Simulation summary

## chalcostibite copper antimony disulfide (Pnma, #62), at 3 GPa
r2SCAN results
orientationally averaged effective hole mass (harmonic average): 3.240 m_e

## Mg2 O5 Zn3 (Imm2, #44)
BLYP results
remark: doubtful
orientationally averaged effective hole mass (harmonic average): 0.859 m_e

## Mg1 O6 Sn2 Sr1 (R3, #146), on the lattice of MgCdSn2O6
vdW-DF-cx results
remark: doubtful
orientationally averaged effective hole mass (harmonic average): 2.776 m_e

## C10H8BrP3O2 (P21/m, #11)
r2SCAN+rVV10 results
orientationally averaged effective hole mass (harmonic average): 4.054 m_e

## C6H2F4O2 (P21/c, #14), +3% biaxial strain in the (010) plane, other dimensions held
r2SCAN+D3(BJ) results
remark: doubtful
orientationally averaged effective hole mass (harmonic average): 7.793 m_e

## Mg3 Nb2 S8 (C2/m, #12)
r2SCAN-L results
orientationally averaged effective hole mass (harmonic average): 1.166 m_e

## Ge1 O6 Si2 (C222, #21), +0.8% biaxial strain in the (001) plane
r2SCAN results
remark: doubtful
orientationally averaged effective hole mass (harmonic average): 2.801 m_e

## Hg3Mg5S7Se (P3m1), -1% biaxial strain in the (0001) plane
LDA results
orientationally averaged effective hole mass (harmonic average): 0.414 m_e

## C22H12N2O2S (P-1, #2), at 1 GPa
AK13 results
remark: doubtful
orientationally averaged effective hole mass (harmonic average): 7.614 m_e

## Ba3 Ge1 Hf1 O7 (I4mm, #107)
PBEsol results
orientationally averaged effective hole mass (harmonic average): 4.457 m_e

## Ge1 O5 Sc2 Sn1 (P3m1, #156)
rev-vdW-DF2 results
remark: doubtful: the gap is so narrow that the bands may be inverted
orientationally averaged effective hole mass (harmonic average): 0.274 m_e

## C3H12AlN (R3m, #160), on the lattice of C3H12GaN
SCAN+rVV10 results
remark: doubtful
orientationally averaged effective hole mass (harmonic average): 3.120 m_e